## β-Si3N4(0001) with 6.0 NH2/nm² and 6.0 NH/nm², band of the symmetric N-C stretch of CH3 bonded to N (one mode per cell) at the reacting site after the step N-Hf(NH2)(NMe2)2* + NH3 → N-Hf(NH2)2(NMe2)* + HNMe2 (earlier: Hf(NMe2)4 binds at N-H and loses NMe2 as HNMe2, then NH3 replaces the grafted group's NMe2 with NH2, releasing HNMe2), simulation cell of 1.5 nm²
rev-vdW-DF2 results
remark: such values missed their lab check in r2SCAN+rVV10; the product may have lower forms
harmonic vibrational wavenumber ν̃: 948 cm-1

## molybdenite (molybdenum disulfide) [P63/mmc, hexagonal], oxygen at the sulfur position (O_S), 2H polytype, at the measured lattice, charge 0, C3v symmetry, local vibrational mode: the 3rd highest of 3, mostly of atoms other than the defect's O, in a phonon gap
HSE06 results
remark: its lab check passed, but had no case like this
ω_harm: 256 cm-1

## (101)-oriented alpha-cristobalite SiO2 with 4.9 Q3 Si-OH surface sites per nm², band of the Si-O stretch of OH bonded to Si (mixed with the bend of OH bonded to Si; the lower in wavenumber of 2 such; one mode per cell) at the reacting site after the step O-H* + Ru(EtCp)(dmpd) → O-Ru(dmpd)* + EtCpH (dmpd = 2,4-dimethylpentadienyl), simulation cell of 1.6 nm²
rev-vdW-DF2 results
remark: such values missed their lab check in r2SCAN+rVV10; the product may have lower forms
harmonic vibrational wavenumber ν̃: 891 cm-1

## hydroxylated (0001) surface of α-Al2O3 at a bridging OH coverage of 15.3 nm⁻², band of the Al-O stretch of OH bonded to two Al (one mode per cell) at the reacting site after the step O-HfCl3* + H2O → O-HfCl2(OH)* + HCl (earlier: HfCl4 binds at O-H and loses Cl as HCl), simulation cell of 1.4 nm²
r2SCAN+rVV10 results
remark: such values missed their lab check in r2SCAN+rVV10; the product may have lower forms; less sure, as it couples to atoms that were held
harmonic vibrational wavenumber ν̃: 703 cm-1
ω_harm (D in place of H): 677 cm-1

## indium phosphide, complex formed by beryllium at the indium position and silicon at the indium position (Be_In–Si_In), charge 0, Cs symmetry, local vibrational mode: the 7th highest of 12 found about its light atoms, mostly of atoms other than the defect's Be and Si, in a phonon gap
r2SCAN results
remark: its lab check passed, but had no case like this; further local modes may be missing; the cell may be too small
ω_harm: 271 cm-1

## bare Ru(0001) surface, band of the symmetric Ru-C stretch of CH bonded to two C and Ru (mixed with the skeletal bend at CH bonded to two C and Ru; one mode per cell) at the reacting site before the step C5H5* → C5H4* + H* (earlier: Cp is adsorbed alone), simulation cell of 1.0 nm²
PBEsol results
remark: such values missed their lab check in r2SCAN+rVV10
harmonic vibrational wavenumber ν̃: 328 cm-1

## hydroxylated monoclinic HfO2(-111) with terminal and bridging OH densities of 2.3 and 2.3 nm⁻² respectively, band of the O-H stretch of OH bonded to Hf (one mode per cell) at the reacting site before the step O-H* + O-MoO2Cl* → (O)2MoO2* + HCl (earlier: MoO2Cl2 binds at O-H and loses Cl as HCl), simulation cell of 1.3 nm²
PBEsol results
remark: such values missed their lab check in r2SCAN+rVV10; other bonds also changed, which the equation doesn't show
harmonic vibrational wavenumber ν̃: 3707 cm-1

## gallium nitride, complex formed by boron at the gallium position and beryllium at an interstitial site (B_Ga–Be_i), charge 0, C1 but nearly Cs symmetry, local vibrational mode: the 2nd highest of 13
r2SCAN results
ω_harm: 974 cm-1
ω_harm (defect B: ¹¹B → ¹⁰B): 1005 cm-1

## bare Cu(110) surface, band of the symmetric Cu-Cl stretch of Cl bonded to two Cu (one mode per cell) at the reacting site after the step MoO2Cl2 → MoO2Cl* + Cl*, simulation cell of 1.1 nm²
PBEsol results
remark: such values missed their lab check in r2SCAN+rVV10; the product may have lower forms
harmonic vibrational wavenumber ν̃: 321 cm-1

## bare Ir(111) surface, band of the Ir-H stretch of IrH bonded to 9 Ir (one mode per cell) at the reacting site before the step Et* + H* → C2H6 (earlier: C2H6 dissociates at a bond to H), simulation cell of 1.0 nm²
r2SCAN+rVV10 results
remark: such values missed their lab check in r2SCAN+rVV10
harmonic vibrational wavenumber ν̃: 2198 cm-1
anharmonic vibrational frequency in the Morse approximation: 2114 cm-1
ω_harm (D in place of H): 1558 cm-1

## fully passivated Si(100)-2×1 with one OH on each dimer atom along one side of the row and one H on each along the other, band of the symmetric Hf-O stretch of O bonded to Hf and Si (mixed with the Si-O stretch of O bonded to Hf and Si; one mode per cell) at the reacting site after the step O-H* + O-HfCl3* → (O)2HfCl2* + HCl (earlier: HfCl4 binds at O-H and loses Cl as HCl), simulation cell of 1.2 nm²
PBEsol results
remark: the product may have lower forms
harmonic vibrational wavenumber ν̃: 518 cm-1

## bare Rh(111) surface, band of the umbrella of CH3 bonded to two Rh (mixed with the antisymmetric deformation of CH3 bonded to two Rh; one mode per cell) at the reacting site after the step AlMe3 → AlMe2* + Me*, simulation cell of 1.0 nm²
rev-vdW-DF2 results
remark: such values missed their lab check in r2SCAN+rVV10; the product may have lower forms
harmonic vibrational wavenumber ν̃: 1282 cm-1